Formula & Space group & Case & Functional & Result \\
\hline
L10 AuCu & P4/mmm & (101) surface, 19.9 Å film & DFT (r2SCAN) & average nearest-neighbour interatomic distance 2.672 Å; slab thickness d between the centres of the outermost atoms 18.05 Å; shortest interatomic contact 2.659 Å \\
hexagonal RbZnP(11-20) & P-6m2 & 6.1 Å thick layer & hybrid DFT (HSE06) & average nearest-neighbour interatomic distance 2.608 Å; slab thickness d between the centres of the outermost atoms 5.128 Å; shortest interatomic contact 2.209 Å \\
MgTi & P4/nmm & (101) surface, 16.4 Å film & DFT (r2SCAN) & average nearest-neighbour interatomic distance 2.812 Å; slab thickness d between the centres of the outermost atoms 15.18 Å; shortest interatomic contact 2.652 Å \\
RuCu2Al3 & P4/mmm & (110) surface, 12.8 Å film & DFT (r2SCAN) & average nearest-neighbour interatomic distance 2.538 Å; slab thickness d between the centres of the outermost atoms 10.72 Å; shortest interatomic contact 2.501 Å \\
rhombohedral KOsF6(11-20) & R-3 & 7.5 Å thick layer & DFT (r2SCAN) & average nearest-neighbour interatomic distance 2.005 Å; slab thickness d between the centres of the outermost atoms 6.797 Å; shortest interatomic contact 1.883 Å \\
monoclinic Sc3Te2S2(1 1 0) & C2/m & 10.7 Å thick layer & DFT (r2SCAN) & average nearest-neighbour interatomic distance 2.611 Å; slab thickness d between the centres of the outermost atoms 9.691 Å; shortest interatomic contact 2.477 Å \\
rhombohedral La2CoAlO6(11-20) & R-3 & 5.4 Å thick layer & hybrid DFT (HSE06) & average nearest-neighbour interatomic distance 1.932 Å; slab thickness d between the centres of the outermost atoms 4.829 Å; shortest interatomic contact 1.784 Å \\
rhombohedral ScZrN2(11-20) & R-3m & 9.6 Å thick layer & DFT (r2SCAN) & average nearest-neighbour interatomic distance 2.179 Å; slab thickness d between the centres of the outermost atoms 7.856 Å; shortest interatomic contact 2.132 Å \\
orthorhombic Hf2NiC(1 1 0) & Cmcm & 13.1 Å thick layer & DFT (r2SCAN) & average nearest-neighbour interatomic distance 2.276 Å; slab thickness d between the centres of the outermost atoms 12.58 Å; shortest interatomic contact 2.077 Å \\
hexagonal Sc6PtSe2(10-10) & P-62m & 6.5 Å thick layer & DFT (r2SCAN) & average nearest-neighbour interatomic distance 2.719 Å; slab thickness d between the centres of the outermost atoms 4.796 Å; shortest interatomic contact 2.642 Å \\
orthorhombic Zr6IrCu5(0 1 0) & Cmmm & 6.8 Å thick layer & DFT (r2SCAN) & average nearest-neighbour interatomic distance 2.740 Å; slab thickness d between the centres of the outermost atoms 4.540 Å; shortest interatomic contact 2.651 Å \\
monoclinic SrLaAgSe3(0 0 1) & P21/m & 9.7 Å thick layer & DFT (PBEsol) & average nearest-neighbour interatomic distance 2.807 Å; slab thickness d between the centres of the outermost atoms 6.955 Å; shortest interatomic contact 2.616 Å \\
GeBi2S4 & R-3m & sheet, 2 layers & r2SCAN+rVV10 & average nearest-neighbour interatomic distance 2.720 Å; vertical height h between the lowest and highest atoms 22.30 Å; average spacing between neighboring layers 12.56 Å \\
Ga2BP3 & P3m1 & (11-20) surface, 7.3 Å film & hybrid DFT (HSE06) & average nearest-neighbour interatomic distance 2.132 Å; slab thickness d between the centres of the outermost atoms 6.313 Å; shortest interatomic contact 1.921 Å \\
tetragonal SrCa2Zn3(1 1 0) & P4/mmm & 7.8 Å thick layer & DFT (r2SCAN) & average nearest-neighbour interatomic distance 3.111 Å; slab thickness d between the centres of the outermost atoms 5.698 Å; shortest interatomic contact 3.012 Å \\
hexagonal Ti4AuZnC2(11-20) & P-6m2 & 4.5 Å thick layer & DFT (r2SCAN) & average nearest-neighbour interatomic distance 2.189 Å; slab thickness d between the centres of the outermost atoms 3.583 Å; shortest interatomic contact 1.988 Å \\
orthorhombic BaMg2Ga6(1 0 0) & Immm & 8.6 Å thick layer & DFT (r2SCAN) & average nearest-neighbour interatomic distance 2.646 Å; slab thickness d between the centres of the outermost atoms 6.815 Å; shortest interatomic contact 2.470 Å \\
tetragonal LaY2In3(1 1 0) & P4/mmm & 10.6 Å thick layer & DFT (r2SCAN) & average nearest-neighbour interatomic distance 3.255 Å; slab thickness d between the centres of the outermost atoms 8.319 Å; shortest interatomic contact 3.208 Å \\
orthorhombic MgYRh(0 0 1) & Pnma & 12.7 Å thick layer & DFT (r2SCAN) & average nearest-neighbour interatomic distance 2.716 Å; slab thickness d between the centres of the outermost atoms 11.19 Å; shortest interatomic contact 2.641 Å \\
tetragonal MnRuSe2 & P-4m2 & sheet, 1L & rVV10 & average nearest-neighbour interatomic distance 2.468 Å; vertical height h between the lowest and highest atoms 3.138 Å; unit-cell edge length a 3.810 Å \\
trigonal Hf2Zr3N4(10-11) & P-3m1 & 8.2 Å thick layer & DFT (r2SCAN) & average nearest-neighbour interatomic distance 2.175 Å; slab thickness d between the centres of the outermost atoms 7.346 Å; shortest interatomic contact 2.024 Å \\
Sc3BC3 & P4/mmm & (110) surface, 9.3 Å film & DFT (r2SCAN) & average nearest-neighbour interatomic distance 1.873 Å; slab thickness d between the centres of the outermost atoms 7.240 Å; shortest interatomic contact 1.451 Å \\
tetragonal Ta5Mo2(1 0 0) & I4/mmm & 8.1 Å thick layer & DFT (r2SCAN) & average nearest-neighbour interatomic distance 2.702 Å; slab thickness d between the centres of the outermost atoms 6.312 Å; shortest interatomic contact 2.597 Å \\
Cu2STe & I-42d & (110) surface, 7.7 Å film & DFT (r2SCAN) & average nearest-neighbour interatomic distance 2.265 Å; slab thickness d between the centres of the outermost atoms 6.581 Å; shortest interatomic contact 2.136 Å \\